LiNbO3-type ZnTiO3 in R3c, Mn substituting for Zn, 12.5% Mn
functional: r2SCAN
net spin moment of the cell: 5 μB
largest spin moment on one atom: 4.423 μB

MgC2 in No. 136, substitutional Cl on the Mg site (Cl_{Mg}), on 1 of 16 sublattice sites
functional: PBEsol+SOC
net spin moment of the cell: 0.998 μB
largest spin moment on one atom: 0.311 μB
largest orbital moment on one atom, in size: 0.000 μB

Mg7CoGe6O21 in R-3, middle pair
functional: r2SCAN
net spin moment of the cell: 10 μB
largest spin moment on one atom: 3.229 μB
interaction energy of the pair (negative for attraction): -0.005 eV

CaTi2O4-type MgAl2O4, substitutional vanadium on the Mg site, on 1 of 10 sublattice sites
functional: MS0
net spin moment of the cell: 3 μB
largest spin moment on one atom: 2.660 μB